Computed values

the Boltzmann equation for a metal (r²SCAN, scaled by Ziman's formula, with PBEsol's spin-orbit correction) predicts that Hf4ZrAl3C7 (P3m1) has a Ziman resistivity ρe-ph at T = 77 K (r²SCAN plus SOC correction, if any) of 2.87 μΩ-cm.
HSE06 hybrid DFT predicts that Mg3N2 (#164) has a net magnetic moment μ of 0.00 μB/atom.
r²SCAN+D4 with independent particles and HSE06's gap gives Ge11S14 (#38) a spread in the absorption edge across light polarizations of 1.00 eV, a maximum theoretical power conversion efficiency (PCE) of a solar absorber layer 500 nm thick of 24.5 %, a high-frequency dielectric constant ε∞ in the independent-particle approximation of 6.46 and an abs. coeff. (589 nm) of 10.80 per μm.
r²SCAN+rVV10 predicts that a (11-1) slab of AuGeSiP3 (#9) has a surface energy σ of 0.77 J m⁻².